Relaxed structures from a DFT study of an O vacancy near the interface of amorphous SiO2 on β-Ga2O3(010)

They can include metastable forms and reference structures, such as a clean host or a free molecule. Learned potentials proposed many of the starting structures, and made any amorphous part.

A periodic cell (Ga64O175Si40, charge +2), relaxed in r2SCAN:
279
Lattice="12.2476 0 0 -2.7362 11.2917 0 0 0 24.9266" pbc="T T T"
O 1.22 3.064 0.214
O 8.716 5.088 0.339
Ga 9.798 6.663 0.443
O 9.92 2.695 0.467
Ga 6.727 5.133 0.505
Ga 0.21 4.52 0.613
O 7.695 10.474 0.555
Ga 4.113 0.919 0.651
O 5.266 4.181 0.728
O 6.104 1.31 0.803
O 4.589 7.018 0.789
O 8.401 8.015 0.758
O 3.936 9.569 0.797
O 1.108 6.092 0.892
Ga -2.14 11.138 0.936
O 2.221 0.621 0.981
O 0.57 8.811 1.042
Ga 5.533 10.323 0.973
Ga 2.874 6.394 1.208
O -1.508 6.784 2.043
Ga 4.456 3.813 2.241
O -0.75 4.109 2.185
Ga 0.399 7.423 2.212
Ga 2.859 9.51 2.227
O -2.227 9.738 2.165
O -0.011 1.125 2.257
O 3.759 2.118 2.319
O 6.928 5.893 2.277
Ga 7.063 1.503 2.395
Ga 1.845 1.792 2.357
O 7.813 3.193 2.383
Ga 9.728 3.358 2.377
Ga 5.649 7.194 2.396
O 6.322 8.918 2.351
O 1.777 10.942 2.362
O 8.339 0.165 2.487
O 3.153 5.108 2.49
O 2.429 7.673 2.531
Ga 8.268 9.047 2.453
Ga 11.234 0.85 3.738
Ga 0.257 4.283 3.729
Ga 7.227 4.559 3.72
O 9.227 4.785 3.746
Ga 9.869 6.532 3.69
Ga -1.078 9.918 3.655
O 10.006 2.211 3.816
O 1.513 2.954 3.788
O 5.413 3.97 3.838
O 8.584 7.845 3.837
O 0.043 8.484 3.79
O 3.946 9.615 3.841
O 2.263 0.383 3.851
Ga 4.273 0.651 3.878
O 6.089 1.284 3.929
O 0.862 6.026 3.861
O 4.726 6.907 3.931
Ga 5.768 10.195 3.913
O 7.818 10.4 3.861
Ga 2.872 6.302 3.992
O -0.051 1.063 5.313
Ga 1.772 1.684 5.254
Ga 9.691 3.389 5.323
Ga 4.389 3.704 5.342
O -0.737 4.019 5.262
O 7.01 5.662 5.347
O -1.459 6.698 5.296
Ga 0.371 7.332 5.327
Ga 8.354 9.061 5.343
O -2.057 9.667 5.256
O 8.327 0.047 5.444
Ga 7.096 1.408 5.443
O 3.746 1.946 5.355
O 7.74 3.144 5.367
O 3.163 5.075 5.441
Ga 5.793 7.026 5.421
O 2.359 7.587 5.436
O 6.345 8.818 5.383
Ga 2.974 9.357 5.363
O 1.704 10.685 5.422
O 1.545 2.889 6.734
Ga 11.204 0.821 6.828
O 9.963 2.154 6.806
Ga 0.286 4.212 6.754
Ga 7.212 4.432 6.836
O 9.196 4.687 6.829
Ga 9.784 6.454 6.82
O 8.548 7.82 6.819
Ga -1.03 9.829 6.768
O 2.268 0.312 6.88
Ga 4.231 0.537 6.946
O 5.378 3.829 6.909
O 0.924 5.935 6.908
O 0.129 8.421 6.921
O 3.956 9.53 6.937
Ga 5.805 10.106 6.878
O 7.837 10.362 6.88
O 6.051 1.121 6.952
Ga 2.95 6.223 6.961
O 4.801 6.832 6.959
Ga 1.759 1.734 8.171
Ga 9.696 3.291 8.29
O -0.724 3.94 8.262
Ga 8.321 9.027 8.286
O -2.092 9.596 8.282
O 8.333 0.011 8.421
O 0.018 0.968 8.355
O 3.689 1.839 8.443
O 7.713 3.019 8.35
O 7.013 5.58 8.447
O -1.487 6.6 8.402
Ga 0.427 7.117 8.399
O 2.391 7.513 8.436
O 6.365 8.778 8.42
Ga 7.024 1.303 8.489
Ga 4.415 3.603 8.476
O 3.257 5.024 8.466
Ga 5.813 6.97 8.494
Ga 2.959 9.283 8.47
O 1.664 10.611 8.561
O 1.45 2.853 9.664
O 9.266 4.538 9.727
O 10.108 2.103 9.841
Ga 0.217 4.211 9.777
O 8.63 7.844 9.793
Ga -1.193 9.309 9.794
Ga 5.833 10.088 9.819
Ga 11.315 0.781 9.918
Ga 7.291 4.319 9.893
O 1.03 5.813 9.946
Ga 9.701 6.326 9.896
O 7.852 10.378 9.938
O 6.034 1.034 10.045
O 5.497 3.674 9.998
Ga 2.981 6.162 10.002
O 4.81 6.954 10.012
O -0.03 8.017 10.031
O 3.978 9.587 9.989
Ga 4.204 0.427 10.12
O -0.482 11.002 10.322
O 3.535 1.853 11.242
O 7.869 3.119 11.268
Ga 9.748 3.246 11.283
Ga 8.2 8.842 11.312
Ga 1.777 2.309 11.36
O -0.644 3.888 11.408
O 3.801 5.057 11.414
O 2.473 7.502 11.36
O -2.282 9.624 11.401
O 0.313 0.993 11.461
Ga 7.037 1.538 11.52
O 7.09 5.735 11.493
O 6.308 9.11 11.489
O 8.219 0.147 11.582
Ga 4.52 3.382 11.612
Ga 5.281 6.262 11.644
Ga 3.131 9.173 11.596
O 9.748 6.041 11.71
Ga 0.657 7.198 11.675
Si -1.455 10.984 11.677
O 1.782 10.481 11.856
Si 8.356 6.247 12.523
O 1.706 3.599 12.55
Si 5.6 10.135 12.558
O 5.707 2.056 12.696
O 0.084 8.631 12.654
Si 0.276 4.308 12.787
O 8.168 7.815 12.825
O 9.876 2.289 12.858
O 0.326 5.88 12.865
O 4.196 9.588 13.027
O -0.563 11.132 12.991
Si 0.691 10.03 13.059
O 4.94 6.719 13.346
O 4.799 4.07 13.666
O 8.406 5.321 13.848
O 6.628 10.519 13.772
O -0.362 3.524 14.057
Si 10.581 2.617 14.243
Si 5.699 2.777 14.167
Si 4.521 5.577 14.386
O 7.188 3.129 14.593
O 1.233 10.015 14.568
O 2.987 5.556 14.898
O 10.898 1.11 14.967
Si 8.301 4.224 15.029
Si 7.466 11.005 14.99
O 4.977 1.946 15.319
O 9.637 3.374 15.294
O 5.591 5.574 15.584
O 1.31 7.528 15.672
Si 1.321 9.141 15.935
O 7.626 9.985 16.144
Si 2.3 6.322 16.163
O 7.932 4.899 16.434
O 7.234 7.394 16.536
O 2.733 9.54 16.608
Si 6.688 5.883 16.719
O 5.225 9.12 16.709
Si 4.59 2.086 16.894
O 3.578 7.051 16.866
O 3.077 1.546 17.02
Si 6.77 8.842 17.006
O 0.179 9.559 16.996
O 1.569 5.258 17.162
Si 3.821 8.589 17.309
O 4.689 3.642 17.353
O 5.579 1.24 17.858
O 6.116 5.622 18.206
O 0.779 1.921 18.292
Si 2.311 1.453 18.445
O 10.494 2.225 18.389
O 7.947 2.066 18.5
O 7.024 9.055 18.548
O 8.72 11.043 18.494
Si 0.002 9.741 18.605
Si 5.228 4.367 18.725
Si 1.03 5.498 18.7
O -0.579 5.41 18.79
Si 11.698 1.302 18.937
O 3.706 8.593 18.919
O 1.522 7.011 18.955
O -1.154 8.715 19.043
O -0.457 11.233 18.964
Si 6.476 1.759 19.12
Si 9.216 2.743 19.241
O 9.334 4.347 19.393
O 3.085 2.403 19.484
O 1.343 9.497 19.477
Si 7.873 10.049 19.478
O 6 3.241 19.592
O 4.049 4.865 19.697
Si 2.309 8.213 19.676
O 1.561 4.49 19.861
Si 10.509 5.332 19.921
O 9.808 6.757 20.15
O 6.4 0.705 20.332
Si 2.962 3.801 20.306
Si 10.183 8.307 20.297
O 8.822 9.141 20.372
O 6.896 10.892 20.434
O 11.628 1.271 20.57
O 9.205 2.165 20.752
Si 10.143 0.938 21.229
O 2.551 7.756 21.186
O -1.038 4.926 21.343
O -1.328 8.663 21.691
Si 5.722 0.365 21.779
O 4.225 0.96 21.791
O 3.218 3.433 21.858
O 3.145 10.077 22.084
Si 2.802 8.571 22.556
Si 3.441 2.033 22.746
O 10.069 0.713 22.771
Si 11.102 4.256 22.794
O 6.556 1.135 22.929
O -0.18 2.966 22.878
O 1.923 1.465 22.973
O 9.539 3.811 22.958
Si -1.877 8.729 23.198
O 4.061 7.773 23.251
O 8.812 9.294 23.345
O 1.478 8.428 23.477
O 10.328 7.256 23.794
Si 0.78 2.116 23.868
O 6.381 6.311 24.036
O -0.914 9.708 24.066
O 4.095 2.223 24.181
O -0.906 5.027 24.212
Si 5.278 7.451 24.231
O 6.208 8.842 24.338
Si 7.017 1.505 24.389
O 7.496 3.076 24.359
Si 8.987 3.68 24.443
O 1.534 10.786 24.443
O -0.138 0.876 24.48
Ga 10.212 0.926 24.524
Si 0.694 9.451 24.508
Si 7.815 9.08 24.575
O 8.337 0.583 24.774

A periodic cell (Ga64O175Si40, charge +2), relaxed in r2SCAN:
279
Lattice="12.2476 0 0 -2.7362 11.2917 0 0 0 24.9266" pbc="T T T"
O 1.216 3.117 0.149
O 8.763 5.154 0.364
O 9.932 2.713 0.457
Ga 6.704 4.995 0.476
Ga 9.8 6.738 0.466
O 7.608 10.501 0.507
Ga 0.189 4.542 0.609
O 5.093 4.18 0.709
Ga 4.114 0.894 0.828
O 4.565 7.055 0.784
O 8.4 8.056 0.769
O 3.932 9.66 0.784
O 6.098 1.379 0.861
O 1.084 6.123 0.871
O 2.205 0.665 1.032
O 0.576 8.82 0.962
Ga 5.578 10.375 0.979
Ga -2.18 11.219 1.012
Ga 2.847 6.417 1.201
O -1.503 6.832 2.056
O -0.742 4.129 2.198
O 6.816 5.79 2.226
Ga 0.388 7.466 2.218
O -2.249 9.784 2.191
O -0.032 1.179 2.315
Ga 4.401 3.83 2.329
O 6.301 8.92 2.329
Ga 2.883 9.534 2.261
O 3.751 2.122 2.385
O 7.799 3.216 2.383
Ga 9.729 3.399 2.401
Ga 5.643 7.186 2.39
O 1.772 10.959 2.394
O 8.335 0.171 2.507
Ga 7.085 1.521 2.457
Ga 1.836 1.766 2.496
O 3.122 5.14 2.493
O 2.412 7.716 2.503
Ga 8.251 9.071 2.479
O 9.21 4.821 3.726
Ga 9.86 6.561 3.697
Ga -1.12 9.934 3.736
Ga 11.199 0.881 3.796
O 9.978 2.247 3.837
Ga 0.254 4.307 3.768
Ga 7.212 4.54 3.779
O 0.844 6.062 3.838
O 8.557 7.859 3.839
O 0.028 8.52 3.787
O 3.928 9.634 3.85
O 2.246 0.398 3.907
O 1.512 2.974 3.87
O 5.374 3.975 3.889
O 4.701 6.92 3.917
O 7.797 10.421 3.859
Ga 4.268 0.663 3.958
O 6.083 1.294 3.957
Ga 2.842 6.327 4.015
Ga 5.757 10.198 3.951
O -0.731 4.038 5.3
O 6.98 5.686 5.344
O -1.486 6.727 5.292
O -2.086 9.691 5.321
O -0.084 1.081 5.357
Ga 1.746 1.696 5.386
O 3.729 1.969 5.403
O 7.719 3.182 5.35
Ga 9.692 3.422 5.369
Ga 4.36 3.733 5.437
O 3.115 5.092 5.449
Ga 5.743 7.037 5.439
Ga 0.339 7.351 5.362
O 2.325 7.617 5.418
O 6.312 8.825 5.362
Ga 8.322 9.083 5.385
Ga 2.944 9.38 5.382
O 1.694 10.721 5.439
O 8.309 0.056 5.458
Ga 7.099 1.433 5.478
O 9.925 2.177 6.823
Ga 0.292 4.227 6.82
O 9.188 4.707 6.821
Ga 9.742 6.482 6.817
O 8.532 7.862 6.833
O 2.244 0.341 6.919
Ga 11.161 0.837 6.882
O 1.513 2.864 6.865
Ga 7.187 4.47 6.873
O 0.867 5.984 6.89
O 0.089 8.466 6.922
O 3.918 9.539 6.935
Ga -1.1 9.855 6.894
Ga 5.77 10.109 6.916
O 7.801 10.373 6.877
Ga 4.218 0.593 6.985
O 6.038 1.179 6.956
O 5.338 3.895 6.992
Ga 2.875 6.242 6.986
O 4.739 6.829 6.96
Ga 1.734 1.655 8.339
O 7.698 3.064 8.343
Ga 9.711 3.307 8.332
O -0.713 3.936 8.321
Ga 8.293 9.056 8.343
O 8.266 0.025 8.417
O -0.063 0.955 8.407
O 7.058 5.651 8.402
O -1.526 6.608 8.375
Ga 0.308 7.222 8.445
O 2.301 7.564 8.437
O 6.282 8.791 8.383
O -2.105 9.595 8.427
Ga 7.001 1.347 8.511
O 3.711 1.945 8.508
O 3.105 5.048 8.482
Ga 5.782 6.98 8.498
Ga 2.898 9.332 8.47
O 1.659 10.691 8.526
Ga 4.39 3.732 8.623
O 10.047 2.067 9.825
O 9.288 4.551 9.775
O 8.471 7.761 9.754
Ga 5.744 10.104 9.84
O 1.383 2.719 9.861
Ga 0.249 4.152 9.853
Ga 7.334 4.333 9.89
O 0.858 5.878 9.929
Ga 9.694 6.375 9.88
O 7.763 10.32 9.868
O 2.191 0.143 10.023
Ga 11.218 0.706 9.97
O 5.965 1.168 10.032
Ga 2.842 6.286 9.973
O 4.745 6.859 9.996
O 3.884 9.587 9.993
Ga -1.188 9.675 10.036
Ga 4.143 0.603 10.065
O 5.473 4.097 10.098
O -0.173 8.176 10.062
O 7.824 3.061 11.236
Ga 1.68 1.573 11.328
Ga 9.701 3.147 11.304
O 3.45 5.044 11.35
O 2.333 7.556 11.337
Ga 8.056 8.707 11.285
O -0.7 3.832 11.434
Ga 5.286 5.735 11.366
O 7.225 5.681 11.427
O 6.227 9.05 11.447
O 8.159 0.084 11.454
O 3.529 1.824 11.456
O 9.778 9.561 11.504
Ga 6.964 1.505 11.569
Ga 3.017 9.218 11.614
O -0.042 0.793 11.651
O 9.844 6.21 11.698
Ga 0.528 7.148 11.661
O 1.52 10.381 11.792
Ga 3.393 3.478 12.203
Si 8.413 6.197 12.505
Si 5.572 10.122 12.529
O 1.588 3.144 12.567
O -0.117 8.492 12.73
Si -2.454 10.743 12.66
Si 0.255 4.131 12.784
O 0.583 5.676 12.772
O 9.808 2.226 12.864
O 8.101 7.738 12.857
O 5.861 1.485 12.974
O 4.145 9.589 12.99
Si 0.453 9.955 12.999
O -0.852 11.028 12.952
O 5.051 6.265 13.112
O 6.639 10.54 13.641
O 4.585 3.737 13.698
O 8.6 5.238 13.786
O -0.454 3.494 14.075
Si 5.723 2.52 14.159
Si 10.544 2.472 14.264
Si 4.549 5.372 14.324
O 7.087 3.272 14.444
Si 8.044 10.768 14.412
O 1.069 10.001 14.488
O 3.012 5.521 14.821
O 10.996 1.019 14.862
Si 8.319 4.163 14.97
O 9.556 3.201 15.306
O 5.117 1.839 15.461
O 5.578 5.423 15.535
O 1.354 7.539 15.622
O 7.932 9.793 15.695
Si 1.346 9.165 15.848
Si 2.387 6.36 16.084
O 7.189 7.351 16.32
O 7.956 4.88 16.361
O 5.346 9.214 16.435
O 2.805 9.593 16.398
Si 6.701 5.858 16.621
Si 6.926 8.905 16.625
O 3.692 7.127 16.687
Si 4.694 2.051 16.991
O 0.271 9.588 16.983
O 3.173 1.538 17.099
O 1.706 5.318 17.149
Si 3.96 8.688 17.07
O 4.771 3.612 17.43
O 5.652 1.219 17.995
O 6.181 5.645 18.143
O 7.173 9.146 18.186
O 0.904 1.996 18.366
O 10.622 2.245 18.392
O 8.885 11.079 18.369
Si 2.409 1.465 18.518
O 8.061 2.048 18.521
Si 0.103 9.769 18.585
Si 5.358 4.389 18.743
Si 1.172 5.559 18.685
O 3.836 8.7 18.697
O -0.437 5.454 18.8
Si 11.818 1.303 18.912
O 1.686 7.064 18.946
O -1.008 8.701 19.045
O -0.397 11.237 19.012
Si 6.604 1.791 19.175
Si 9.338 2.736 19.23
Si 7.955 10.054 19.233
O 9.442 4.342 19.361
O 1.485 9.575 19.406
Si 2.495 8.32 19.539
O 3.192 2.403 19.574
O 6.168 3.295 19.623
O 4.2 4.876 19.757
O 1.701 4.551 19.858
Si 10.609 5.335 19.88
O 9.892 6.748 20.11
Si 10.222 8.31 20.216
O 8.839 9.101 20.165
O 6.972 10.875 20.229
Si 3.078 3.839 20.324
O 6.519 0.777 20.427
O 11.728 1.176 20.548
O 9.346 2.149 20.747
Si 10.221 0.843 21.145
O 2.795 7.958 21.073
O -0.999 4.901 21.328
O -1.376 8.686 21.651
Si 5.818 0.458 21.846
O 4.281 0.971 21.859
O 3.289 3.476 21.907
O 3.317 10.2 22.239
Si 2.924 8.658 22.509
O 10.084 0.534 22.688
Si 3.46 2.063 22.746
O -0.242 2.889 22.848
Si 11.083 4.213 22.757
O 9.502 3.796 22.949
O 6.555 1.349 22.979
O 1.953 1.499 22.992
O 4.079 7.752 23.245
Si -1.849 8.765 23.171
O 1.552 8.537 23.378
O 8.84 9.303 23.363
Si 0.767 2.129 23.86
O 10.442 7.33 23.857
O 6.334 6.202 24.045
O -0.838 9.781 23.952
O 4.113 2.188 24.238
O -0.927 4.983 24.175
Si 5.291 7.399 24.217
O 6.228 8.774 24.295
Ga 10.197 0.948 24.414
Si 0.718 9.475 24.439
O -0.144 0.884 24.493
Si 7.013 1.617 24.457
O 7.481 3.22 24.487
Si 9.042 3.757 24.472
O 1.577 10.843 24.498
Si 7.808 9.092 24.561
O 8.324 0.673 24.774

A periodic cell (Ga64O175Si40, charge +1, net moment 1 μB), relaxed in r2SCAN:
279
Lattice="12.2476 0 0 -2.7362 11.2917 0 0 0 24.9266" pbc="T T T"
O 1.22 3.076 0.2
O 8.713 5.095 0.338
O 9.915 2.7 0.463
Ga 6.725 5.142 0.509
Ga 9.791 6.675 0.451
Ga 0.208 4.526 0.606
O 7.696 10.486 0.559
Ga 4.103 0.927 0.653
O 5.261 4.192 0.721
O 6.099 1.316 0.807
O 4.587 7.029 0.79
O 8.398 8.026 0.767
O 3.936 9.581 0.808
O 1.104 6.1 0.891
O 2.209 0.625 0.983
O 0.541 8.81 1.04
Ga 5.534 10.334 0.982
Ga -2.16 11.155 0.952
Ga 2.868 6.409 1.207
O -1.517 6.792 2.051
Ga 4.45 3.823 2.235
O -0.752 4.116 2.179
Ga 0.392 7.43 2.221
Ga 2.864 9.525 2.241
O -2.235 9.751 2.176
O -0.019 1.14 2.267
O 3.756 2.127 2.307
O 6.925 5.902 2.276
Ga 7.06 1.512 2.4
Ga 1.847 1.79 2.37
O 7.809 3.202 2.378
Ga 9.725 3.368 2.377
Ga 5.648 7.204 2.398
O 6.32 8.928 2.356
O 1.769 10.946 2.375
O 8.335 0.173 2.495
O 3.153 5.123 2.487
O 2.424 7.688 2.528
Ga 8.263 9.056 2.468
Ga 11.227 0.862 3.749
Ga 0.256 4.292 3.724
Ga 7.225 4.563 3.725
O 9.223 4.795 3.739
Ga 9.863 6.542 3.701
Ga -1.086 9.924 3.67
O 10 2.223 3.817
O 1.512 2.963 3.787
O 5.408 3.98 3.829
O 0.036 8.491 3.797
O 2.257 0.39 3.852
Ga 4.273 0.655 3.895
O 6.088 1.291 3.934
O 0.856 6.038 3.854
O 4.723 6.92 3.931
O 8.581 7.857 3.851
O 3.944 9.626 3.853
Ga 5.767 10.207 3.928
O 7.814 10.412 3.868
Ga 2.868 6.316 3.993
O -0.054 1.074 5.318
Ga 1.771 1.691 5.261
O 3.74 1.96 5.339
Ga 9.689 3.401 5.329
Ga 4.383 3.716 5.335
O -0.739 4.03 5.254
O 7.008 5.673 5.342
O -1.466 6.708 5.304
Ga 0.365 7.339 5.34
O -2.059 9.677 5.271
O 7.737 3.155 5.355
O 3.159 5.09 5.436
Ga 5.791 7.037 5.424
O 2.354 7.6 5.431
O 6.343 8.829 5.388
Ga 8.351 9.072 5.368
Ga 2.972 9.37 5.377
O 1.703 10.7 5.437
O 8.323 0.056 5.456
Ga 7.092 1.418 5.455
O 1.539 2.902 6.728
Ga 0.281 4.225 6.75
Ga 11.208 0.833 6.843
O 9.965 2.165 6.804
Ga 7.211 4.442 6.838
O 9.194 4.698 6.817
Ga 9.778 6.466 6.834
O 8.549 7.838 6.843
Ga -1.035 9.837 6.791
O 2.262 0.322 6.874
O 5.376 3.843 6.894
O 0.917 5.95 6.895
O 0.126 8.431 6.928
O 3.952 9.542 6.947
Ga 5.804 10.117 6.9
O 7.839 10.376 6.885
Ga 4.227 0.546 6.975
O 6.046 1.13 6.959
Ga 2.946 6.237 6.964
O 4.796 6.848 6.957
Ga 1.762 1.751 8.171
O 7.709 3.026 8.328
Ga 9.697 3.291 8.297
O -0.721 3.948 8.257
Ga 8.32 9.054 8.324
O -2.087 9.608 8.304
O 8.327 0.025 8.426
O 0.022 0.985 8.365
O 3.683 1.862 8.405
O 7.008 5.595 8.436
O -1.486 6.6 8.407
Ga 0.423 7.123 8.412
O 2.383 7.524 8.429
O 6.366 8.794 8.424
Ga 7.013 1.314 8.504
Ga 4.409 3.61 8.461
O 3.255 5.035 8.454
Ga 5.811 6.989 8.495
Ga 2.955 9.29 8.483
O 1.659 10.62 8.582
O 1.47 2.867 9.661
O 9.255 4.552 9.698
O 10.118 2.128 9.847
Ga 0.227 4.214 9.772
O 8.668 7.868 9.828
Ga -1.226 9.304 9.84
Ga 5.831 10.12 9.849
Ga 11.318 0.799 9.94
Ga 7.285 4.325 9.883
O 1.04 5.819 9.924
Ga 9.706 6.33 9.912
O 7.864 10.394 9.926
O 5.496 3.671 9.972
Ga 2.982 6.156 10.007
O 4.801 6.951 10.005
O -0.056 8.006 10.049
O 3.975 9.588 9.99
O 6.034 1.031 10.061
Ga 4.222 0.373 10.193
O -0.478 10.982 10.364
O 3.547 1.848 11.236
O 7.866 3.11 11.228
Ga 9.748 3.29 11.296
Ga 1.791 2.317 11.361
O -0.628 3.897 11.391
O 3.814 5.043 11.401
O 2.478 7.51 11.358
Ga 8.193 8.845 11.369
O -2.298 9.639 11.445
O 8.242 0.112 11.534
O 0.331 1.01 11.466
Ga 7.078 1.517 11.528
O 7.078 5.711 11.475
O 6.308 9.075 11.454
Ga 4.548 3.371 11.603
Ga 5.281 6.263 11.641
Ga 3.18 9.166 11.621
O 9.732 5.96 11.717
Ga 0.665 7.21 11.688
Si -1.459 10.992 11.721
O 1.805 10.472 11.87
O 1.721 3.625 12.53
Si 8.341 6.202 12.527
Si 5.681 10.126 12.581
O 5.733 2.05 12.688
O 0.082 8.642 12.658
Si 0.277 4.307 12.784
O 8.168 7.761 12.825
O 9.838 2.362 12.86
O 0.326 5.884 12.856
O 4.247 9.602 13.027
O -0.536 11.146 13.014
Si 0.702 10.032 13.075
O 4.922 6.714 13.337
O 4.833 4.065 13.659
O 6.795 10.473 13.665
O 8.361 5.283 13.848
O -0.352 3.516 14.036
Si 5.722 2.763 14.166
Si 10.601 2.573 14.256
Si 4.536 5.567 14.387
O 7.202 3.091 14.624
O 1.266 9.992 14.575
O 10.922 1.095 14.892
O 2.999 5.524 14.897
Si 8.32 4.192 15.043
Si 7.074 11.206 15.118
O 4.964 1.937 15.301
O 9.679 3.399 15.299
O 5.603 5.592 15.581
O 1.317 7.495 15.659
Si 1.338 9.106 15.938
O 7.598 9.995 16.064
Si 2.297 6.283 16.159
O 7.932 4.877 16.441
O 7.287 7.389 16.532
O 2.742 9.487 16.629
Si 6.715 5.899 16.71
O 5.229 9.021 16.684
Si 4.592 2.08 16.877
O 3.558 6.991 16.898
Si 6.812 8.873 16.925
O 3.081 1.537 17.013
O 0.189 9.527 16.99
O 1.549 5.226 17.154
O 4.688 3.636 17.335
Si 3.844 8.531 17.313
O 5.581 1.238 17.847
O 6.119 5.624 18.193
O 0.793 1.916 18.31
Si 2.321 1.436 18.439
O 10.508 2.227 18.407
O 7.955 2.052 18.51
O 7.017 9.061 18.497
O 8.739 11.035 18.493
Si 0.007 9.719 18.594
Si 5.232 4.369 18.7
Si 1.023 5.468 18.694
O -0.585 5.386 18.79
Si 11.707 1.288 18.937
O 3.714 8.549 18.928
O 1.516 6.977 18.967
O -1.156 8.703 19.039
O -0.438 11.215 18.955
Si 6.476 1.757 19.107
Si 9.222 2.728 19.248
O 9.324 4.333 19.408
Si 7.861 10.033 19.435
O 3.103 2.38 19.482
O 1.344 9.467 19.472
O 6.001 3.242 19.573
O 4.048 4.854 19.679
Si 2.311 8.184 19.671
O 1.56 4.459 19.853
Si 10.501 5.321 19.917
O 9.802 6.745 20.143
O 6.389 0.711 20.33
Si 2.971 3.784 20.289
Si 10.164 8.3 20.281
O 8.8 9.122 20.349
O 6.896 10.878 20.412
O 11.635 1.252 20.575
O 9.213 2.15 20.762
Si 10.149 0.911 21.219
O 2.543 7.747 21.192
O -1.041 4.927 21.343
O -1.35 8.654 21.68
Si 5.719 0.365 21.775
O 4.218 0.948 21.797
O 3.225 3.427 21.848
O 3.143 10.076 22.083
Si 2.8 8.571 22.552
Si 3.437 2.032 22.741
O 10.068 0.673 22.763
Si 11.095 4.255 22.789
O 6.55 1.134 22.932
O -0.195 2.96 22.874
O 1.918 1.469 22.97
O 9.531 3.814 22.957
Si -1.882 8.729 23.189
O 4.065 7.78 23.25
O 8.809 9.296 23.35
O 1.485 8.43 23.487
O 10.325 7.261 23.802
Si 0.775 2.121 23.863
O 6.383 6.322 24.04
O -0.909 9.71 24.043
O 4.09 2.224 24.177
O -0.907 5.028 24.204
Si 5.279 7.462 24.233
O 6.207 8.852 24.346
Si 7.01 1.509 24.39
O 7.49 3.08 24.358
Si 8.981 3.686 24.443
O -0.144 0.886 24.484
Ga 10.206 0.932 24.509
Si 0.687 9.451 24.509
O 1.532 10.786 24.458
Si 7.814 9.09 24.581
O 8.333 0.59 24.777
